Compound  Space group  System  Method  Remark  Result
polar orthorhombic hafnium oxide  No. 29  migration of the vanadium interstitial, q = +2, unpaired electrons: 3  HSE  r2SCAN's barrier changed by +0.32 eV from the smaller supercell to the larger, so it may not be converged in the cell's size  migration barrier (along [0 0 1]) 3.09 eV
ordered ferroelectric HZO  -  migration of the Na interstitial, q = +1  HSE  this method missed its lab check  migration barrier (along [1 0 0]) 2.01 eV